Simulation summary

Crystal & Space group & System & Method & Remark & Result \\
\hline
clinocervantite (antimony(III,V) oxide) & - & (1 1 1) surface, outermost layer O, subsurface O, O and SbO & r2SCAN meta-GGA & - & outer atoms move out from slab middle (O) 0.05 Å \\
BaMnF$_{4}$ (barium manganese tetrafluoride) & Cmc2$_{1}$, No. 36 & neutral Mn vacancy defect, Mn-rich growth conditions & r2SCAN+U & - & formation energy 4.6 eV \\
Hf3ZrBN3 & Pm-3m & (100) surface, ending in HfZrN2 over Hf2BN & r2SCAN meta-GGA & - & work function 2.2 eV \\
zincite (zinc(II) oxide) & - & complex of F incorporated on the O sublattice and an O vacancy defect & r2SCAN meta-GGA & - & lowest energy found relative to the nearest pair (charge +3, 4.56 Å apart) -0.23 eV \\
bixbyite indium sesquioxide & Ia-3, No. 206 & complex of Mo incorporated on the In sublattice and an In vacancy defect & PBE0 & at or just beyond a band edge in HSE06 & transition level above valence band (0/-1) 2.99 eV; transition level below conduction band (0/-1) 0.31 eV \\
Ca$_{3}$Ge$_{4}$ & P6$_{3}$/m, No. 176 & In incorporated on the Ge sublattice, Wyckoff site 6h, x = 0.37, y = 0.06, z = 0.25 & r2SCAN with HSE06 band edges & - & zero phonon line (hole capture at charge -1) 0.38 eV; relaxation energy (hole capture at charge -1) 0.09 eV; emission peak if radiative (hole capture at charge -1) 0.30 eV; emission width at 300 K (hole capture at charge -1) 0.16 eV \\
BaMnBiF & P4/nmm & (100) surface, ending in BaMnBiF over BaMnBiF & r2SCAN+rVV10 & - & outer atoms move out from slab middle (Ba) -0.15 Å; outer atoms move out from slab middle (Mn) -0.37 Å; outer atoms move out from slab middle (Bi) 0.18 Å; outer atoms move out from slab middle (F) -0.12 Å \\
Cs$_{2}$KRh(CN)$_{6}$(0 0 1) slab & P2$_{1}$/c, No. 14 & outermost layer N, subsurface a half-occupied layer of Cs and C & r2SCAN meta-GGA & - & filled surface states above valence top 0.21 eV; tensile surface stress averaged over directions 0.0 N/m \\
MgBe2S3 & Cc & (010) surface, ending in MgBeS over S & r2SCAN meta-GGA & - & surface energy 0.7 J/m² \\
Ta5Nb4Fe & P4/mmm & (110) surface, ending in Ta5Nb4Fe over Ta5Nb4Fe & r2SCAN meta-GGA & - & work function 4.6 eV \\
AgZn$_{2}$InS$_{4}$(1 1 0) slab & I-42m, No. 121 & outermost layer AgInS$_{2}$, subsurface Zn$_{2}$S$_{2}$, from the bulk band edges & HSE06 hybrid DFT & - & electron affinity 4.2 eV \\
iron(III) phosphate-II(1 1 1) slab & - & outermost layer a half-occupied layer of Fe, subsurface O, from the bulk band edges & r2SCAN+U & - & electron affinity 6.4 eV \\
Zr$_{2}$Sn(1 0 0) slab & Pnma, No. 62 & outermost layer Zr, subsurface Zr and Sn & r2SCAN meta-GGA & - & surface energy 1.7 J/m² \\
proustite silver orthothioarsenite & - & neutral Ag vacancy defect, Ag-rich growth conditions & r2SCAN meta-GGA & - & formation energy 0.3 eV \\
Zr$_{2}$Co$_{0.25}$Ir$_{0.75}$ & I4/mcm, No. 140 & random alloy & r2SCAN meta-GGA & - & formation energy -0.6 eV per atom \\
Mg$_{2}$CdZn$_{2}$Te$_{5}$ & I-4m2, No. 119 & In incorporated on the Cd sublattice & r2SCAN+rVV10 with HSE06 band edges & - & unpaired electrons (charge +1) 0.00; unpaired electrons (charge 0) 1; unpaired electrons (charge -1) 0.00 \\
Si2N2O & Cmc21 & B on Si's site next to a vacancy of O & PBE0 & - & binding energy (positive if they attract) (B_Si(-1) + v_O(+2) → B_Si–v_O(+1)) 4.21 eV; binding energy (positive if they attract) (B_Si(0) + v_O(0) → B_Si–v_O(0)) 2.97 eV; binding energy (positive if they attract) (B_Si(-1) + v_O(0) → B_Si–v_O(-1)) 0.14 eV \\
Nd3CuSnS7 & P63 & (0001) surface, ending in half a plane of S over Cu, from the bulk band edges & r2SCAN meta-GGA & 4f levels left out & electron affinity 3.2 eV \\
YZnAsO(1 0 2) slab & P4/nmm, No. 129 & outermost layer ZnO, subsurface As, from the bulk band edges & r2SCAN meta-GGA & - & ionization energy 4.2 eV \\
hexagonal moly disilicide & - & Al incorporated on the Si sublattice, under the most favorable growth conditions for the defect & r2SCAN with HSE06 band edges & Its formation energy is below zero at every Fermi level, so either the crystal takes up this defect in bulk, or a competing phase that would limit it isn't listed & formation energy with Fermi level at valence band top (charge 0) -0.31 eV; formation energy with Fermi level at valence band top (charge -1) -0.31 eV \\
MgAl2O4 & Cmcm & interstitial Al & r2SCAN with HSE06 band edges & further charges may be stable & emission width at 300 K (hole capture at charge +1) 0.92 eV \\
YNiAl$_{4}$Ge$_{2}$(0001) slab & R-3m, No. 166 & outermost layer a half-occupied layer of Y, subsurface Ge & r2SCAN meta-GGA & - & surface energy 1.6 J/m² \\
SiC & - & Cr migration by the interstitial mechanism, 3C, charge +1, unpaired electrons: 5 & RPA+ on r2SCAN's orbitals & this method missed its lab check & migration barrier (in all three dimensions) 3.09 eV \\
GaSbO4 & Cmmm & (131) surface, ending in O over O and GaSb & r2SCAN meta-GGA & - & filled surface states above valence top 0.10 eV; tensile surface stress averaged over directions 1.2 N/m \\